DFT results

DFT-r2SCAN gives MgIn4 in C2 an energy above hull of 47 meV/atom. r2SCAN+rVV10 with HSE06 band edges predicts that C2/c Bi2Se3O10(110) on P-4m2 Ga2AsP(100) [zincblende (110)] (remark: this method missed its lab check) has a conduction offset (film less substrate) of -0.01 eV. HSE06+SOC gives AgCuIn2Se4 in I-4 a undoped conductivity over relaxation time (a, 600 K) of 0.0023 ×10¹⁸ per Ω m s, a undoped conductivity over relaxation time (a, 900 K) of 0.052 ×10¹⁸ per Ω m s, a undoped conductivity over relaxation time (c, 600 K) of 0.0023 ×10¹⁸ per Ω m s and a undoped conductivity over relaxation time (c, 900 K) of 0.050 ×10¹⁸ per Ω m s. DFT-HSE06 predicts that interstitial H in CdP4 in P21/c has a transition level above valence band (+1/-1) of 0.55 eV and a transition level below conduction band (+1/-1) of 0.48 eV.